Q: What does r²SCAN+rVV10//rev-vdW-DF2 give for the dissociation of adsorbed SiH4 into adsorbed SiH3 and H on Si/Ti-terminated C54 TiSi2(131) (a < b < c setting) (remark: the same calculation in rev-vdW-DF2 missed its lab check)?
A: The activation energy from the adsorbed reactant is 0.09 eV and the apparent activation energy relative to the gas-phase reactant is -1.10 eV.

Q: What does r²SCAN on r²SCAN+rVV10 geometries give for a C atom (in a molecule with no bond to the surface; bonded to 3 H and N; one of 2 alike) of intact adsorbed Me2NNH2 on α-cristobalite SiO2(101) with 4.9 Q³ silanols/nm² (surface coverage 0.61 nm⁻²)?
A: The Q_Bader of C (ground state) is 0.31 e, the Bader charge on core-ionised C, counting the hole's positive charge is -0.76 e, the Bader electrons gained by the adsorbate upon core-hole creation (overestimates the charge transfer) is 0.06 and the initial-state ΔBE(C 1s) range across like atoms (max − min) is 0.10 eV.

Task: estimate the r²SCAN+rVV10 result for Na/Al(111) (single adatom).
Answer: shortest distance to an Al atom at the most stable adsorption site 3.09 Å, had at the global-minimum site (zero at the clean surface's outermost atom) 2.65 Å, size of the adatom's Hirshfeld spin moment at its lowest-energy binding site 0.00 μ_B and hcp versus fcc hollow energy difference, hcp minus fcc -0.005 eV

Q: What does r²SCAN give for I migration by the interstitial mechanism in OsAl (Pm-3m) (at rest I takes a site of Al and pushes that atom out, at the highest saddle for diffusion in three dimensions, I next to 3 Os and 6 Al, host Os displaced off the lattice sites)?
A: The closest I-Os contact is 2.33 Å, the closest I-Al contact is 2.38 Å, the off-centre distance of iodine from the closest ideal osmium site (vacated) is 1.11 Å and the iodine hopping distance is 1.55 Å.

Task: estimate the r²SCAN with half a core hole result for an O atom (neighbours Ga at 1.84 Å (which has 4 O), Ga at 1.90 Å (5 O), Ga at 1.98 Å (6 O)) in amorphous indium-gallium oxide (1:5 In:Ga) (defect-free, melt-quenched sample 1, broadened by 1 eV, energy scale aligned to the experimental peak of ZnO) (remark: not checked against measurements; a learned potential made the glass).
Answer: oxygen K-edge photoabsorption cross section at peak 1 of 3 1.05 Mb, X-ray absorption cross-section σ at the 2nd of 3 O K-edge peaks 0.86 Mb and photoabsorption cross-section σ at the 3rd of 3 O K-edge peaks 1.08 Mb

Task: estimate the r²SCAN on HSE06 geometries result for substitutional Ru on the Zr site in m-ZrO2 (charge +1, spin 3/2, about C1 symmetry, nucleus: O with 1 Ru at 2.04 Å and 3 Zr at 2.21 to 2.51 Å, 2.04 Å from the atom with the most spin) (remark: in a test radical the isotropic part was over 25% off the all-electron value).
Answer: isotropic hyperfine interaction with the oxygen-17 nucleus -6.39 MHz and ¹⁷O anisotropic hfi parameter (A∥ − a)/2 3.39 MHz

Q: What does ωB97X-D3(BJ) give for the gas-phase reaction RuOF4 + HBr → RuOBrF3 + HF?
A: The Ru–F interatomic distance for the bond that reacts in the first reactant is 1.83 Å, the Mayer bond order of the reacting Ru-F bond in the first reactant is 0.83, the Ru partial charge in the first reactant (Hirshfeld scheme) is 1.00 e, the d(H–Br) of the reacting bond in the second reactant is 1.42 Å and the Mayer's bond order for the reacting hydrogen-bromine bond in the second-listed reactant is 0.99.

Q: What does rev-vdW-DF2 give for atomic Cl adsorbed on Si-terminated PtSi(011) (axes b < a < c) precovered with 3.8 CH3 per nm² (1.58 nm² cell) (remark: this method missed its lab check on clean surfaces)?
A: The E_ads (negative if bound) is -3.91 eV and the shift in adsorption energy vs. the clean surface (positive if weaker) is -0.10 eV.

Task: estimate the GGA-PBEsol result for the band of the bend of OH bonded to two Zn (mixed with the bend of OH bonded to Ga and Zn; the higher in wavenumber of 2 such; 2 modes per cell) at the reacting site after the step O-H* + O-AlCl2* → (O)2AlCl* + HCl (earlier: AlCl3 monomer binds at O-H and loses Cl as HCl) on amorphous InGaZnO4 surface carrying 6.9 × 10¹⁴ OH/cm² (in-plane cell area of 1.2 nm²) (remark: not checked against measurements; one small patch, and a learned potential made the glass; other bonds also changed, which the equation doesn't show; the product may have lower forms; rough, from few k-points).
Answer: infrared intensity per cell, sum of the two in-plane polarizations 200 km/mol

Task: estimate the HISS result for an ordinary Si–N bond near the interface between the Si3N4 film and the polar surfaces of Al0.25Ga0.75N (1.1 Å into the amorphous Si3N4 from interface 2, the N face, (000-1), of Al0.25Ga0.75N against Si3N4, total charge 0, reaction: Si-N + H2O → Si-OH + H-N) (remark: one path at one site in one model; the bonds that change differ from those named; an end point may not be fully relaxed; may include a change elsewhere in the stack; not checked against measurements).
Answer: relative energy of the initial state (zero: separated neutral site and H2O gas molecule) -0.04 eV

Q: What does r²SCAN molecular dynamics give for the F primary knock-on atom (PKA) in AlF3 (α-AlF3 structure, struck atom bonded to 2 Al, 176-atom cell, T = 0 K, recoil about 3° off [-1010] and 78° off the nearest bond vector, passing 0.2 Å from the F atom 3.4 Å ahead, one 20.6 eV recoil run)?
A: The distance between the recoiling atom and its original site 340.92 fs into the recoil is 3.32 Å.

Q: What does ωB97M-V/SMD//B3LYP-D4 give for Si-Br scission by OH⁻ (aq., Si(SiH3)3-Br cluster for post-halogen-etch Si) (etchant 1 mol dm⁻³, 1 additional explicit solvent water, direct route with no adduct) (remark: this method missed its lab check; the change with temperature is unreliable; rough, as its top isn't a saddle; with so few waters the barrier may be far off)?
A: The Gibbs free energy barrier at 80 °C (largest rise from the reactants or any preceding minimum) is 36.3 kJ/mol and the common logarithm of the transition-state theory (TST) rate per bond per second in 1 molar etchant at 80 °C is 7.5.

Task: estimate the harmonic transition-state theory on r²SCAN+rVV10//rev-vdW-DF2 result for the surface reaction HfNI2_ads → HfNI_ads + I_ads on HfN(100), Hf/N termination (remark: the same calculation in rev-vdW-DF2 missed its lab check on barriers).
Answer: log10 of the rate constant of the forward reaction in s⁻¹ at 200 °C 6.3, log10 of the rate constant of the forward reaction in s⁻¹ at 300 °C 7.4, log10 of the rate constant of the forward reaction in s⁻¹ at 400 °C 8.2 and log10 of the reverse rate constant in s⁻¹ at 300 °C, per site at unit coverages 9.0

Q: What does r²SCAN+rVV10 give for the band of the bend of SiH bonded to three Si (2 modes per cell) beside the reacting site before the step SiH2Cl2(g) → SiH2Cl* + Cl* (at two neighbouring top atoms (bare Si and bare Si)) on H/Si(111) (H-capped everywhere but the reacting site) (in-plane cell area of 1.2 nm²) (remark: not checked against measurements)?
A: The IR intensity per cell with the field normal to the surface is 0.0 km/mol.

Q: What does PBE0-D3(BJ) on a saddle from the learned potential OrbMol-v2 give for the oxidative addition reaction MoBr4 + CH3OH → MoH(CH3O)Br4 in the gas phase (remark: not checked against measurements; DFT didn't confirm this saddle)?
A: The relative electronic energy of the TS, triplet path, referenced to infinitely separated reactants is 218.5 kJ/mol.

Task: estimate the HSE06 on r²SCAN geometries result for an O atom (bonded to 2 In and 2 Zn; 3.50 Å from the defect) at an O vacancy (charge +2; the missing O was bonded to 3 In; nearest metals In at 2.5 Å, In at 2.6 Å, In at 3.0 Å, Zn at 3.2 Å and Zn at 3.4 Å) in a-In–Ga–Zn–O with cation ratio In:Ga:Zn = 3:1:2 (remark: such values missed their lab check; a learned potential made the glass).
Answer: electric quadrupole coupling constant C_Q of the O-17 nucleus 4.14 MHz